{"compound": "Pb₃Ga₃Ge₂SbO₁₄", "space_group": "No. 150", "system": "hole carriers", "method": "HSE06 with spin–orbit coupling", "Seebeck coefficient (1e+18 cm⁻³ doping, 300 K) [μV K⁻¹]": 602, "Seebeck coefficient (1e+19 cm⁻³ doping, 300 K) [μV K⁻¹]": 405, "Seebeck coefficient (1e+20 cm⁻³ doping, 300 K) [μV K⁻¹]": 215, "Seebeck coefficient (1e+21 cm⁻³ doping, 300 K) [μV K⁻¹]": 62}